Computed values

geikielite (magnesium metatitanate) (No. 148), iron atom occupying a magnesium lattice site, substituted fraction x = 1/8 / r2SCAN+rVV10 (remark: doubtful: the run may have ended in a false, metastable or unconverged electronic or spin state) / energy of substitution 3.81 eV
trigonal WTi₂SiC₄ (No. 156), molybdenum atom occupying a tungsten lattice site, substituted fraction x = 1/4 / PBEsol / energy of substitution -0.07 eV
tetragonal digallium pentatelluride (Ga₂Te₅) (No. 87), tantalum atom occupying a gallium lattice site, substituted fraction x = 1/8 / WC (remark: doubtful: it includes the strain energy of another functional's geometry) / energy of substitution 2.26 eV
rhombohedral perovskite LAO, titanium atom occupying a lanthanum lattice site, substituted fraction x = 1/8 / SevenNet-0 (machine-learned potential) / energy of substitution 3.57 eV
orthorhombic Cs₂As₃ (No. 69), tin atom occupying an arsenic lattice site (site 2 of 2), substituted fraction x = 1/18 / r2SCAN+rVV10 (remark: doubtful: it includes the strain energy of another functional's geometry) / energy of substitution 0.70 eV
trigonal Ta₂NbCN₂ (No. 156), oxygen atom occupying a nitrogen lattice site (next to 6 Ta), substituted fraction x = 1/8 / r2SCAN+rVV10 (remark: doubtful: it includes the strain energy of another functional's geometry) / energy of substitution -1.70 eV
Bi3AsSe3 (P21/m), Cl substituting for Se (site 1 of 3), 1 in 12 / PBEsol+D3(BJ) (remark: doubtful: it includes the strain energy of another functional's geometry) / energy of substitution -1.67 eV
orthorhombic Ti₂TaNbC₄ (No. 47), nitrogen atom occupying a carbon lattice site (next to 2 Ta and 4 Ti), substituted fraction x = 1/16 / SevenNet-0 (machine-learned potential) / energy of substitution -1.50 eV
fluorite-type PtSn₂ (No. 225), antimony atom occupying a platinum lattice site, substituted fraction x = 1/8 / OFR2 (remark: doubtful: it includes the strain energy of another functional's geometry) / energy of substitution 3.02 eV
tetragonal BaIrNiSi₂ (No. 119), platinum atom occupying a nickel lattice site, substituted fraction x = 1/5 / PET-OMat-S (machine-learned potential) / energy of substitution -0.78 eV
cubic Co₂AlSi (No. 225), arsenic atom occupying a silicon lattice site, substituted fraction x = 1/8 / SevenNet-0 (machine-learned potential) / energy of substitution 1.32 eV
Y3AlC3 (Pmma), Sn substituting for Al, 1 in 4 / LDA (remark: doubtful: it includes the strain energy of another functional's geometry) / energy of substitution -0.23 eV